DFT results

[DFT-HSE06] In(SeO3)(OH) (P-1), interstitial H: charge-state transition level (+/0) referenced to the VBM = 3.25 eV, charge-state transition level (+/0) under the CBM = 1.91 eV, charge-state transition level (0/-) referenced to the VBM = 3.26 eV, charge-state transition level (0/-) under the CBM = 1.90 eV
[DFT-r2SCAN] Sr3CoIrO6 (10-11) surface (R-3c), O termination above SrCo, from the bulk band edges: VBM depth below vacuum = 3.20 eV
[DFT-r2SCAN] Ag2F5 (P-1), neutral vacant Ag site, site 2i at 0.46 0.78 0.25, Ag-rich: defect formation energy = 4.07 eV
[DFT-r2SCAN] YAgSn (P63mc), (10-12) surface, ending in half a plane of Ag over Sn: WF = 4.04 eV
[r²SCAN+rVV10 with HSE06 band edges] ordered AgIn0.5Ga0.5Se2 (I-4), vacant Se site (remark: further charges may be stable): unpaired electron number in the q = +2 state = 0.00, unpaired electron number in the q = 0 state = 0.00, unpaired electron number in the q = -1 state = 1
[DFT-HSE06] stannite Cu2ZnSiTe4, vacant Si site: charge-state transition level (2-/3-) referenced to the VBM = 0.88 eV, charge-state transition level (2-/3-) under the CBM = 0.26 eV
[DFT-r2SCAN] Co3Ru (P-6m2), dilute Sr solute (remark: it replaces Co): dissolution energy at saturation = 3.65 eV, volume change = 21.1 Å³ per solute atom
[DFT-r2SCAN] HfTaFe4 (1 0 0) surface (F-43m), half a layer of Hf termination above 2 Fe: directionally averaged tensile surface stress = 2.1 N/m
[DFT-HSE06] wurtzite beryllia (P63mc), H_i migration, 1+ charge state: barrier to migration along the (0 0 1) plane = 0.77 eV
[r²SCAN+rVV10] AgInTeSe (I212121), neutral vacant Ag site, Ag-rich: defect formation energy = 0.52 eV
[r²SCAN+rVV10] orthorhombic Bi2Se3 (Pnma), (201) surface, ending in Se over Bi, from the bulk band edges: E_vac − E_CBM = 4.19 eV
[r²SCAN+rVV10] In7Te10 (10-11) surface (R32), InTe0.5 (out of In2Te2) termination above InTe2, In, Te, In, 2 Te, In, In, Te, Te, Te, Te, Te, In, In, 2 Te, In, Te, In, InTe2, In2Te2 and Te, from the bulk band edges: E_vac − E_CBM = 3.86 eV
[DFT-r2SCAN] C15 Laves phase CeIr2 (1 1 0) surface, half a layer of CeIr termination above Ir: E_surf = 1.93 J m⁻²
[DFT-HSE06] BaBi2O6 (P-31m), substitutional Co on the Bi site: charge-state transition level (0/-) referenced to the VBM = 1.63 eV, charge-state transition level (0/-) under the CBM = 1.19 eV
[r²SCAN+U] Y4Mo4O11 (0 1 0) surface (Pbam), Y termination above Y and 4 O, from the bulk band edges: VBM depth below vacuum = 1.96 eV
[r²SCAN with HSE06 band edges] MgSiAsP (I212121), vacant P site, in the growth that favours it most (remark: further charges may be stable): defect formation energy of the +3 charge state for EF at the valence band edge = 1.43 eV, defect formation energy of the +2 charge state for EF at the valence band edge = 1.70 eV, defect formation energy of the +1 charge state for EF at the valence band edge = 1.92 eV, defect formation energy of the 0 charge state for EF at the valence band edge = 2.77 eV, defect formation energy of the -1 charge state for EF at the valence band edge = 3.88 eV
[DFT-HSE06] orthorhombic bismuth metasilicate (Cmc21), substitutional P on the Si site: charge-state transition level (+/-) referenced to the VBM = 3.88 eV, charge-state transition level (+/-) under the CBM = 0.14 eV
[DFT-HSE06] Cu0.375Ag0.625AlTe2 (I-42d), random mixed crystal: calculated electronic band gap Eg with SOC included = 1.98 eV, calculated band-gap bowing = 0.18 eV
[DFT-HSE06] thulium pentaphosphide (TmP5) (P21/m), (0 1 0) slab, TmP termination above P, from the bulk band edges (remark: 4f levels left out): E_vac − E_CBM = 4.08 eV
[DFT-r2SCAN] CoRhMnGe (Fm-3m), random alloy: ΔH_mix = 4.7 meV/atom, interaction parameter of mixing Ω_mix = 0.037 eV per shared site, net spin moment ms = 1.26 Bohr magnetons per atom, ρ = 9.44 g/cc, relative volume deviation from Vegard's law = 1.2 %
[DFT-HSE06] NdNbO4 (C2/c), (11-1) surface, ending in O over Nd, from the bulk band edges (remark: 4f levels left out): VBM depth below vacuum = 6.31 eV
[CCSD(T) embedded in RPA+] wurtzite gallium(III) nitride, Zr_i migration, 2+ charge state (remark: The region's orbitals weren't clearly set apart from the rest in both structures, so the two regions may not be alike; this method missed its lab check): hopping barrier within the (0 0 1) plane = 1.65 eV
[r²SCAN with HSE06 band edges] Na2Sb4O7 (C2/c), substitutional Sn on the Sb site, site 8f at 0.14 0.25 0.68: zero-phonon line for electron capture in charge state 0 = 2.63 eV, structural relaxation energy after a defect of charge 0 captures an electron = 1.14 eV, average phonon energy ⟨ħω⟩ for electron trapping at a defect of charge 0 = 50 meV, Huang–Rhys factor S (lower bound, electron capture, q = 0) = 22.7, classical NMP barrier (e⁻ capture, initial charge state 0) = 0.49 eV, Eem (radiative e⁻ capture, initial charge 0) = 1.49 eV
[r²SCAN with HSE06 band edges] sodalite-type Mg4P6N12S, interstitial S: unpaired electron number in the q = +1 state = 1, unpaired electron number in the q = 0 state = 0.00, unpaired electron number in the q = -1 state = 1, unpaired electron number in the q = -2 state = 0.00
[r²SCAN+rVV10] Ba3YScS6 (12-32) surface (R-3c), YS (out of Y2S3) termination above S, from the bulk band edges: E_vac − E_CBM = 2.64 eV
[r²SCAN+rVV10] ZnSn0.5Si0.5As2 (I-42d), random mixed crystal: ΔH_mix = 11.8 meV/atom, interaction parameter of mixing Ω_mix = 0.189 eV per shared site, ρ = 5.20 g/cc, relative volume deviation from Vegard's law = 0.0 %
[DFT-r2SCAN] anatase (titania), oxygen–titanium divacancy: complex binding energy (energy released on pairing) for Va_O (q = +2) + Va_Ti (q = -4) → (Va_O–Va_Ti) (q = -2) = 1.50 eV
[r²SCAN with HSE06 band edges] BaGeSi3O9 (P-6c2), antisite Ge on the Si sublattice, in the growth that favours it most: midgap formation energy = 0.45 eV
[DFT-HSE06] alpha-quartz silicon dioxide (P3221), complex formed by substitutional C on the O site and substitutional Zr on the Si site: μ_spin(q = 0) = 2 μB
[r²SCAN+rVV10] Ge3TeSe2 (10-10) surface (P3m1), half a layer of GeSe termination above GeTe, from the bulk band edges: E_vac − E_CBM = 4.26 eV
[r²SCAN+U+rVV10] chromium pentafluoride (CrF5) (Pbcm), (0 1 0) slab, half a layer of F termination above F: atom-projected moment m of the Cr atoms closest to the surface = 0.81 μB
[DD-RSH-CAM] BaAgSF (P4/nmm), antisite Ba on the Ag sublattice (remark: further charges may be stable): charge-state transition level (+/-) referenced to the VBM = 3.09 eV, charge-state transition level (+/-) under the CBM = 0.27 eV